Compound, System, Method, Remark, Result
clean InAs(111)B-2×2, "reaction In(CH3)3(g) → In(CH3)2* + CH3* (dissociative adsorption) at two atoms of one trimer (bare As and bare As), 1.92 nm² cell", HSE06-D3(BJ)//r²SCAN+rVV10, not checked against measurements, "adsorption energy of the reactant before it reacts (negative values mean binding) -0.87 eV; reaction energy at the most stable site found, from separated reactants to product -1.56 eV"
(0001)-oriented beta-Si3N4 with surface concentrations of 6.0 NH2/nm2 and 6.0 NH/nm2, "reaction N-SiHCl2* + H → N-SiCl2* + H2 (hydrogen abstraction by a radical; following N-H* + SiHCl3 → N-SiHCl2* + HCl; the grafted Si is bonded to one NH of the surface), 1.50 nm² cell", HSE06-D3(BJ)//r²SCAN+rVV10 with a CCSD(T) cluster correction, not checked against measurements; no other adsorption site was searched, ΔE_ads of the pre-reaction complex (negative when bound) 0.01 eV
otherwise H-covered Ge(001)-2×1, "reaction SiH2Br2(g) → SiH2Br* + Br* (dissociative adsorption) at the two atoms of one dimer (bare Ge and bare Ge), 2.56 nm² cell", HSE06-D3(BJ)//r²SCAN+rVV10 with a ωB97M-V cluster correction, not checked against measurements, adsorption energy of the reactant before it reacts (negative values mean binding) -0.59 eV; reaction energy relative to the separated reactants -1.88 eV
amorphous SiO2 with 1.4 free OH per nm², "etch step (*O)SiF3 + HF(g) → *OH + SiF4(g) (HF breaking the last Si-O back bond, with a neighbouring group of the surface as the proton's relay; once the site has reacted with 2 HF), at the Si that starts bonded to F at 1.56, F at 1.57, F at 1.58 and O at 1.59 Å, whose 1.59 Å bond breaks, 1.45 nm² cell", HSE06-D3(BJ)//r²SCAN+rVV10 with a CCSD(T) cluster correction, "not checked against measurements; one patch of a glass that a learned potential made; one site of one small amorphous model; the surface is metastable, as it has a lower form", ΔE_ads prior to reaction (< 0 when bound) -0.39 eV; overall reaction energy (isolated reactants to isolated products) 0.09 eV; reaction energy from separated reactants to adsorbed products -0.42 eV; desorption energy of the gas-phase product 0.51 eV
clean AlN(000-1)-2×2 with Al adatoms, "reaction SiH2Cl2(g) → SiH2Cl* + Cl* (dissociative adsorption; SiH2Cl goes to the N rest atom and Cl to the Al adatom) at an adatom and the nearest rest atom (bare Al and bare N), 1.00 nm² cell", HSE06-D3(BJ)//r²SCAN+rVV10, not checked against measurements, adsorption energy of the reactant before it reacts (negative values mean binding) -1.45 eV; reaction energy relative to the separated reactants -4.77 eV
bare Pd(111), "reaction WCl5 → WCl4* + Cl* (dissociative adsorption), 1.05 nm² cell", RPBE//r²SCAN+rVV10, not checked against measurements; its electronic state is in doubt, "adsorption energy of the reactant before it reacts (negative values mean binding) -0.70 eV; reaction energy relative to the separated reactants -0.58 eV; reaction energy at the most stable site found, from separated reactants to product -1.02 eV"
hydroxylated α-Al2O3(0001) surface (15.3 bridging OH nm⁻²), "reaction CoCp(CO)2 → Co(C5H5)(CO)* + CO (neutral ligand's displacement), 1.37 nm² cell", RPBE//r²SCAN+rVV10, not checked against measurements, "adsorption energy of the reactant before it reacts (negative values mean binding) 0.24 eV; reaction energy ΔE, separated reactants → separated products 2.09 eV; reaction energy from separated reactants to adsorbed products, before desorption 2.19 eV; desorption energy of the gaseous product -0.11 eV"
clean GaAs(001)-c(4×4)β, "reaction In(CH3)3(g) → In(CH3)2* + CH3* (dissociative adsorption) at the two atoms of one dimer (bare As and bare As), the dimer is the middle one of its block, 1.28 nm² cell", r²SCAN+rVV10, not checked against measurements, adsorption energy of the reactant before it reacts (negative values mean binding) -0.61 eV; reaction energy relative to the separated reactants -1.45 eV